DFT results

r2SCAN run on SrPt3P in C2/m, Ba substituting for Sr, 1 in 6 (remark: doubtful: the cells may differ in a second way, such as a distortion that only some of them made, so their differences needn't come from the stated change) finished: ⟨d⟩ from the doped site to its 16 NNs = 3.364 Å, lattice volume change on a per-atom basis = 1.607 %